| compound | case | theory | remark | (0/1−) level's depth below the conduction band minimum [eV] | (1−/2−) level's depth below the conduction band minimum [eV] | (0/1−) level relative to the valence band maximum [eV] | (1−/2−) level relative to the valence band maximum [eV] |
|---|---|---|---|---|---|---|---|
| low-density a-InGaZnO4 (5.24 g/cm³) with interstitial O | at a site where it rests at charge 0 as a peroxide ion, with O bonded to Ga at 1.91 Å, Ga at 1.95 Å, and O bonded to In at 2.17 Å | DFT-HSE06 | a learned potential made the glass; not checked against measurements, and a related check on crystals missed; a single hole may be bound too weakly; one site in one model; a lower form of another sort isn't counted | 0.63 | 1.32 | 1.96 | 1.27 |